Simulation summary

DFT (PBEsol) run on PdCuZnAl (space group F4̄3m) finished: E_f = -0.46 eV atom⁻¹
HSEsol run on MgNbIrNi (space group F4̄3m) finished: calculated bandgap energy = 0.00 eV
PET-OMat-S (machine-learned potential) run on ordered Ga₀.₂₅Al₀.₇₅N (space group P3m1), at p = 5 GPa finished: mean atomic volume = 10.6 A^3/atom
rev-vdW-DF2 run on Sr₂CdI₆ (space group P3̄1m), at p = 1.5 GPa (remark: without LO-TO splitting) finished: maximum zone-center phonon frequency (no LO-TO splitting) = 156 cm⁻¹
optPBE-vdW run on CrAlS₃ (space group Cmc2₁) finished: E_f = -1.06 eV atom⁻¹
WC run on V₂Mo₃ (space group R3̄m) finished: DOS within ~0.2 eV of E_F = 0.617 states/eV per atom
r2SCAN meta-GGA run on In4Bi (space group P-3m1), -1.6% uniaxial strain along [1-100] (remark: without LO-TO splitting) finished: maximum zone-center phonon frequency (no LO-TO splitting) = 111 cm⁻¹
r2SCAN meta-GGA run on VCo₃Ga₄ (space group P4/mmm) finished: mean atomic volume = 12.1 A^3/atom
rigid-ion Morse (force field) run on Ti₃SnO₈ (space group P4̄3m) (remark: without LO-TO splitting) finished: maximum zone-center phonon frequency (no LO-TO splitting) = 953 cm⁻¹
DFT (PBEsol) run on VNiSi (space group Imma) finished: frequency of the lowest Γ-point optical mode (negative values denote imaginary frequencies) = 120.8 cm⁻¹, λ_e-ph = 0.292, electron mean free path at 300 K = 4.067 nm
PET-OMat-S (machine-learned potential) run on Ni3In (space group P63/mmc), -2.4% uniaxial strain along [1-100] finished: ΔE vs. the undeformed cell = 3.331 meV per atom, σ_uniaxial (tensile > 0) = -3.418 GPa
rSCAN run on Lu₂C₃N₆ (space group R32), biaxially strained by +0.75% in the (101̄0) plane finished: calculated direct band gap = 4.064 eV
vdW-DF3-opt1 run on PtAu₂ (space group P3̄m1) (remark: without LO-TO splitting) finished: maximum zone-center phonon frequency (no LO-TO splitting) = 149 cm⁻¹
HISS run on NaAuZn₂Sn (space group I4mm), lattice parameters set to SrAuZn₂Sn values (remark: without LO-TO splitting) finished: maximum zone-center phonon frequency (no LO-TO splitting) = 161 cm⁻¹
HSE06 hybrid DFT run on LaCu₂Si (space group R3̄m), lattice parameters set to LaNi₂Si values finished: frequency of the lowest Γ-point optical mode (negative values denote imaginary frequencies) = 128.5 cm⁻¹
HSE06+D3 run on GaBr₂I (space group C2/m), at p = 4 GPa finished: a-axis lattice constant = 11.85 Å, cell parameter along the b axis = 7.005 Å, cell length c = 7.050 Å, density = 4.877 g/cc, average nearest-neighbor distance = 2.348 Å, shortest Br–neighbor distance in the first coordination shell = 2.255 Å
r2SCAN meta-GGA run on nickel monosilicide (space group P6₃/mmc) finished: DOS within ~0.2 eV of E_F = 0.421 states/eV per atom, average Fermi velocity = 7.747 10⁵ m/s, energy per atom referenced to the Pnma structure = 509.2 meV per atom
SevenNet-0 (machine-learned potential) run on Hf₅Mo (space group Cmmm) finished: mean atomic volume = 21.1 A^3/atom
DFT (PBEsol) run on Na2Fe2OS2 (space group I4/mmm) finished: mean atomic volume = 15.1 A^3/atom
DFT (PBEsol) run on BaTeWO6 (space group P3) finished: mean atomic volume = 16.1 A^3/atom
HSE06 hybrid DFT run on W2TiB2 (space group P4/mbm) finished: DOS within ~0.2 eV of E_F = 0.158 states/eV per atom
r2SCAN meta-GGA run on ZnCd2C3N6 (space group C2/m) finished: mean atomic volume = 12.3 A^3/atom
PET-OMAD-S (machine-learned potential) run on TaZrWMo (space group F4̄3m) finished: E_f = 0.04 eV atom⁻¹
r2SCAN meta-GGA run on Sn₂Ge₅C (space group Cmm2), biaxially strained by +0.8% in the (100) plane finished: frequency of the lowest Γ-point optical mode (negative values denote imaginary frequencies) = 69.10 cm⁻¹